Computed values

ion-pair production in the gas phase (e + SiH$_{2}$BrI → SiH$_{2}$Br⁺ + I⁻ + e) | ωB97M-V//ωB97X-D3(BJ) (remark: not checked against measurements) | thermochemical threshold energy at 0 K 7.86 eV
monoclinic HfO$_{2}$ (space group P2$_{1}$/c, monoclinic), Ca-for-Hf substitution (Ca$_{Hf}$), dopant-favourable growth limit, (Δμ_Ca, Δμ_Hf) = (-5.74, -9.21) eV with respect to the elements | r2SCAN with HSE06 band edges (remark: not checked against measurements) | formation energy with Fermi level at valence band top (charge 0) 3.63 eV | formation energy with Fermi level at valence band top (charge -2) 5.67 eV | formation energy with Fermi level in mid gap -0.02 eV
Cl-covered Ru(0001) at a coverage of 11.9 Cl atoms/nm², starting from the clean surface, removal of one surface atom as RuCl3(g), 0.76 nm² surface cell | r2SCAN+rVV10 (remark: not checked against measurements; an upper bound) | removal energy (at the easiest site found, with any ligands taken from the surface) 4.07 eV
an isolated pair of neutral C and Hg atoms, lowest electronic state found, classical scattering by the repulsive part of the potential, by centre-of-mass energy | scalar-relativistic PBE0 (remark: not checked against measurements) | momentum-transfer cross section (at 100 eV) 2.84 Å² | momentum-transfer cross section (at 300 eV) 1.69 Å² | momentum-transfer cross section (at 1000 eV) 0.856 Å² | momentum-transfer cross section (at 3000 eV) 0.397 Å²
gaseous SiH3Ph, name: phenylsilane | PBE0-D3(BJ)//ωB97X-D3(BJ) (remark: not checked against measurements) | vertical ionization energy 9.14 eV | adiabatic ionization energy 8.92 eV
freestanding anatase-phase (I41/amd) TiO$_{2}$ nanosheet with (112) faces and 6 cation layers, F substituted for O at 2 F per O, 1 O replaced per 29 Å² on each face | r2SCAN on r2SCAN+rVV10 geometries (remark: not checked against measurements; these methods wrongly put other TiO2 phases below rutile) | energy relative to the bulk rutile (P42/mnm) phase and free HF and H2O at 0 K -18.4 meV per cation | energy of the crystal that it was cut from relative to the bulk rutile (P42/mnm) phase -42.5 meV per cation
single gas-phase pair of neutral He and Sr atoms, lowest-energy spin-unrestricted solution found | scalar-relativistic r2SCAN | expectation value of S² (0.07 Å apart) 6.00 | expectation value of S² (0.1 Å apart) 6.00 | expectation value of S² (0.125 Å apart) 2.08 | expectation value of S² (0.15 Å apart) 2.01 | expectation value of S² (0.2 Å apart) 2.02 | expectation value of S² (0.25 Å apart) 2.12
an O vacancy with 2 Al in place of 2 Hf beside it near the interface of amorphous HfO2 on amorphous In3GaZn2O8, 0.1 Å into the amorphous HfO2 from interface 1 | r²SCAN (remark: one site in one model; a lower structure may be missing; a nearby site is lower; a lower state of another sort isn't counted; includes a wider rearrangement of the stack; not checked against measurements) | passivation reaction energy (negative if exothermic) exchanging atoms with fcc Al and hcp Hf (Fermi level at mid-gap of amorphous In3GaZn2O8) 6.39 eV